Simulation summary

With ωB97M-V without VV10//ωB97X-D3(BJ), we obtain for gaseous La(allyl)3 (name: tris(allyl)lanthanum) a permanent electric dipole moment of 1.40 D.

Calculations on a single Co adatom on a coherently strained Cu bilayer on a substrate of Rh(111) with DFT (PBEsol) (remark: the added element's arrangement is assumed) yield a ΔEex (exchange with a surface atom) of -0.581 eV.

With ωB97M-V//ωB97X-D3(BJ), we obtain for the gas-phase protolysis Si(CH3)(OCH3)3 + CH3OH → Si(OCH3)4 + CH4 a ΔH of reaction at 298 K of -116.4 kJ/mol, a Gibbs free energy change for the reaction at 100 °C and 1 bar of -101.3 kJ/mol, a Gibbs free energy change for the reaction at 200 °C and 1 bar of -96.5 kJ/mol, a Gibbs free energy change for the reaction at 300 °C and 1 bar of -91.6 kJ/mol and a Gibbs free energy change for the reaction at 400 °C and 1 bar of -86.5 kJ/mol.

With r²SCAN+rVV10, we obtain for strontium- and germanium-codoped wurtzite AlN, with 8.33% and 8.33% of cation sites occupied, respectively (stress-free, one quasi-random Al40Sr4Ge4N48 cell, uniform polarization reversal through the layered hexagonal structure) (remark: this method missed its lab check; real films switch at far lower fields) an Ec (intrinsic, max. path slope, forward) of 37.6 MV/cm and an intrinsic coercive field from the maximum slope of the switching path, backward of 37.5 MV/cm.

Calculations on an antipolar o-Hf0.5Zr0.5O2 (001) film (Pbca, freestanding, 6 cation layers thick) (indexed on a 10.0 × 5.2 × 5.1 Å cell, Hf and Zr in alternate planes, at -3% biaxial strain, bare) with LDA on r²SCAN+rVV10 geometries (remark: not checked against measurements; it may have no barrier to the lower form; only metastable) yield a surface energy γ (mean of both faces, relative to the equally strained crystal) of 2.04 J/m2, an energy difference ΔE relative to the undeformed monoclinic (P21/c) bulk crystal of 594.9 meV per cation and an absolute vacuum-level difference between the two surfaces of 0.00 eV.

With r²SCAN with semicore states, we obtain for an O atom (bonded to 4 In at 2.12 to 2.23 Å) (the lower in coupling of 2 such) in non-crystalline In2O3 (defect-free, quenched sample 7) (remark: such values missed their lab check; a learned potential made the glass) a ¹⁷O QCC (C_Q) of -1.81 MHz.

With r²SCAN ΔSCF on r²SCAN+rVV10 geometries, we obtain for a Cl atom (bonded to Si of the surface) of reacted MoO2Cl2 (split into ClMoO2 (on Si) and Cl (on Si)) on bare Si(111), with adatoms and rest atoms (2×2) (coverage 0.65 per nm²) (remark: not checked against measurements; the real surface's full reconstruction is left out; other products may be lower; less sure, as electrons probably drifted into a level that the hole pulls down) a Cl 2p3/2 BE shift (reference: Cl attached to Mo in MoO2Cl2 vapor) of -2.68 eV and a final-state effect on the Cl 2p3/2 core-electron binding energy shift from Cl bonded to Mo in gaseous MoO2Cl2 of -1.81 eV.

With LAK on r²SCAN geometries, we obtain for an O atom (bonded to 2 In and 1 Ga; to 2 In, 1 Ga and 1 Zn without the defect; 2.61 Å from the defect) at an O vacancy with one H 3.6 Å away (charge -1; as H on metal; the missing O was bonded to 2 In, 1 Ga and 1 Zn; the metals nearest to the vacant site are Zn at 1.8 Å, In at 1.8 Å, Zn at 2.5 Å, In at 2.7 Å and In at 3.5 Å) in amorphous indium gallium zinc oxide with an atomic ratio of In:Ga:Zn = 4:1:1 (remark: such values missed their lab check; a learned potential made the glass; it may ionize in a larger cell; metals trap two of the electrons, and in HSE06 such forms are almost never as stable as charge +1) a ¹⁷O QCC (C_Q) of 4.46 MHz.

With DFT (PBEsol), we obtain for wurtzite GaN with Ca on 25% of the cation sites and Ge on 25% of the cation sites (stress-free, one quasi-random Ga24Ca12Ge12N48 cell, uniform polarization reversal through the layered hexagonal structure) (remark: not checked against measurements) a barrier height for polarization switching of 307.5 meV per formula unit, an energy of the polarization-reversed state with respect to the starting state, for a fixed dopant arrangement of 8.0 meV per formula unit and a half the switched polarization along c of 118.3 μC/cm2.

With DFT (r2SCAN), we obtain for F-43m AlSb containing 5.4×10²⁰ cm⁻³ of Zn_Al defects (3.12% of Al sites) (periodic array of neutral dopants, at the undoped r2SCAN+rVV10 lattice, no spin-orbit coupling) (remark: the same calculation in HSE06 missed its lab check) a calculated carrier-induced bandgap shift at matched hole density (undoped host, uniform neutralising background) of 0.017 eV, an optical effective mass of the undoped host with the same number of holes in a jellium background of 0.419 m_e and an unscreened intraband plasma energy ħω_p of the undoped host cell charged with an equal number of holes in jellium of 1.33 eV.

With RPBE on rescaled r²SCAN geometries, we obtain for a free-standing 1.26 nm diameter [111] nanowire of TiN in Fm-3m (96 atoms per repeat, as Ti48N48, 300 K, current along the wire) (remark: not checked against measurements) a ballistic conductance for a Fermi level shift of -0.2 eV of 4.89 G₀, a ballistic conductance for a Fermi level shift of -0.1 eV of 4.96 G₀, a ballistic conductance for a Fermi level shift of +0.1 eV of 5.19 G₀ and a ballistic conductance for a Fermi level shift of +0.2 eV of 5.84 G₀.

With r²SCAN with a full core hole, we obtain for an O atom (neighbours Ga at 1.83 Å (which has 4 O), Zn at 1.88 Å (3 O), Zn at 1.95 Å (4 O)) in amorphous Ga-Zn oxide (Ga:Zn = 1:1) (defect-free, quenched sample 3, 1 eV broadening, energy scale calibrated to ZnO's measured peak) (remark: such values missed their lab check; a learned potential made the glass) an oxygen K-edge XAS onset (0.25 Mb cross-section threshold) of 532.22 eV, a center of mass of the O K-edge XAS spectrum between 528 and 548 eV of 538.76 eV, a photon energy of the 1st of 3 absorption maxima at the oxygen K edge of 533.7 eV, an O K-edge photoabsorption peak location (no. 2 of 3) of 535.7 eV and an O K-edge absorption peak energy (3rd of 3 peaks) of 543.7 eV.

With harmonic transition-state theory on optB88-vdW//rev-vdW-DF2, we obtain for the reaction CH3CH2OH* → CH2CH2OH* + H* on Mo(110) precovered with 2.3 acac per nm² (1.75 nm² cell, acac: acetylacetonate) (remark: the same calculation in rev-vdW-DF2 missed its lab check on clean surfaces' barriers; the layer has a lower arrangement that the search missed; any barrier to entering the layer is left out) a common logarithm of the reaction probability per surface collision from the gas phase at 300 °C, layer blocking not included of -4.0.

With DFT (r2SCAN), we obtain for an O atom (bonded to 1 In, 2 Ga and 1 Zn; to 1 In, 1 Ga and 2 Zn without the defect; 3.98 Å from the defect) at an O vacancy (charge +2; the missing O was bonded to 2 In and 1 Ga; nearest metals In at 2.0 Å, Ga at 2.1 Å, Ga at 2.5 Å, In at 2.7 Å and Ga at 3.3 Å) in amorphous phase of InGaZnO4 (3 K/ps quench) (remark: not checked against measurements; a learned potential made the glass; without the cell's charged background, about 0.2 eV higher per unit of positive charge; with the core hole its sign may differ) an initial-state O 1s core-level shift (CLS) from the mean O binding energy in the defect-free film of 0.47 eV and an initial-state O 1s core-level binding energy shift relative to the same atom in the defect-free structure of 0.29 eV.

With ωB97M-V/SMD//B3LYP-D4, we obtain for aqueous Zn-Se scission with OH⁻ as the etching species (Zn(OH)(H2O)2-SeH cluster for ZnSe) (3 further explicit waters, etchant at 1 mol/L, hydrolysis) (remark: this method missed its lab check; the metal has fewer neighbors than in many solids, so may react far more easily than its film; the metal may hold too few waters; ωB97M-V's barriers on metals are below measured ones) a gas-phase ΔEel part of the activation Gibbs energy at 25 °C of 60.6 kJ/mol, a solvation contribution to the Gibbs free energy of activation (implicit solvent, 25 °C) of -15.3 kJ/mol, a zero-point vibrational energy (ZPVE) contribution to the Gibbs energy of activation at 25 °C of -2.8 kJ/mol, a ΔH‡_thermal (25 °C, excl. ZPE) of 0.2 kJ/mol and an entropy correction (-TΔS) to the Gibbs activation energy at 25 °C of -1.7 kJ/mol.

Calculations on an extra C atom in amorphous Ta4N (in one cell, at the most stable site, with nearby atoms Ta 2.14, Ta 2.16, Ta 2.21, Ta 2.24, Ta 2.27, Ta 2.30 Å away, without zero-point energy) with DFT (r2SCAN) (remark: not checked against measurements; the glass itself settled at a site, which makes this unsure; a learned potential made the glass) yield a solution energy per atom at the lowest-energy site, referenced to diamond of -1.75 eV.

Calculations on the gas-phase reaction MoCp2 + SiF(OH)(OSiH3)2 → MoH(OSiF(OSiH3)2)Cp2 (second reactant: a molecular model of a silanol beside a fluoride; surface modeled: silica) with transition-state theory with Eckart tunneling on PW6B95-D3(BJ)//ωB97X-D3(BJ) (remark: not checked against measurements; needs a change of spin, so may be far slower; another path, which needs no crossing of spins, may set the rate) yield a log10 of the high-pressure-limit rate constant (cm³ molecule⁻¹ s⁻¹) for the singlet pathway at 100 °C of -18.6, a log10 of the high-pressure-limit rate constant (cm³ molecule⁻¹ s⁻¹) for the singlet pathway at 200 °C of -18.4, a log10 of the high-pressure-limit rate constant (cm³ molecule⁻¹ s⁻¹) for the singlet pathway at 300 °C of -18.2 and a log10 of the high-pressure-limit rate constant (cm³ molecule⁻¹ s⁻¹) for the singlet pathway at 400 °C of -18.0.

With optB86b-vdW on r²SCAN geometries, we obtain for vacancy-mediated migration of Re in RuTi in Pm-3m, cubic (on Ru's site, paired with a vacancy of Ru) (remark: the same calculation in r2SCAN missed its lab check) a diffusion activation energy at constant vacancy concentration of 4.39 eV.

Calculations on Sb-for-Bi substitution in a freestanding monolayer of BiOCl with hybrid DFT (HSE06) (remark: such sites, shapes and spins missed their lab check) yield a spin magnetic moment per supercell, charge state +2 of 0.0 μ_B, a d(Sb–O) to the nearest neighbour at q = +2 of 2.00 angstrom, a Bader charge on Sb (q = +2) of 2.81 e, a spin magnetic moment per supercell, charge state +1 of 1 μ_B, a d(Sb–O) to the nearest neighbour at q = +1 of 2.05 angstrom and a Bader charge on Sb (q = +1) of 2.34 e.

Calculations on the reaction O-Ga(NMe2)2* + H → O-Ga(NMe2)* + HNMe2 (ligand's removal by a hydrogen atom; following O-H* + Ga(NMe2)3 → O-Ga(NMe2)2* + HNMe2; the grafted Ga is bonded to one O and one OH of the surface) on α-cristobalite SiO2(101) with 4.9 single Si-OH groups per nm² (1.63 nm² cell) with ωB97M-V//r²SCAN+rVV10 with a CCSD(T) cluster correction (remark: not checked against measurements) yield a binding energy before reaction (negative if bound) of 0.00 eV, a reaction energy with both reactants and products at infinite separation of -0.61 eV, a ΔE_rxn from the separated reactants to the adsorbed products, prior to desorption of -1.61 eV and a desorption energy of the gaseous product of 0.99 eV.

With hybrid DFT (HSE06), we obtain for the Ca–Ca complex (Ca_Y–Ca_Y) in bixbyite yttrium(III) oxide (charge -1, spin 1/2, on the Y site with 6 O at a mean 2.28 Å and the Y site with 6 O at a mean 2.28 Å, about C1 symmetry, nucleus: Y with 6 O at 2.25 to 2.29 Å, 2.29 Å from the atom with the most spin) (remark: this charge is never the stable one; the isotropic part lacks core polarization) an A_iso(⁸⁹Y) of 7.69 MHz and an axial component b of the ⁸⁹Y hyperfine tensor (where A∥ = a + 2b) of -0.17 MHz.

With hybrid DFT (HSE06), we obtain for Al on Ga's site next to a vacancy of O in β-Ga2O3 in C2/m (on the O site with 3 Ga neighbours at a mean 1.91 Å and the Ga site with 6 O neighbours at a mean 2.00 Å, net spin 0 μB at charge +2 and 1 μB at charge +1, in a metastable form at charge +2) (remark: one charge is never the lowest (negative U); the pair isn't bound at some charges; one vibration describes it poorly; such values missed their lab check) a SHR in charge state +2, from the geometry of charge state +1 of 97, an effective vibrational energy ħΩ of the charge +2 state along the +2/+1 configuration coordinate of 17 meV and an effective vibrational energy ħΩ of the charge +1 state along the +2/+1 configuration coordinate of 23 meV.

With RPBE//rev-vdW-DF2, we obtain for the reaction NH2* + O* → NH* + OH* on Al/Cu-terminated θ-CuAl2(101) an activation energy relative to the separately adsorbed reactants of 1.45 eV.

Calculations on C on S's site next to C on S's site in 2H-MoS2 in P63/mmc (2H polytype, at the measured lattice, charge 0, D3h symmetry, local vibrational mode: the 3rd highest of 5, shared by the defect's C and C, 2-fold degenerate) with RPBE yield a harmonic frequency ω of 615 1/cm.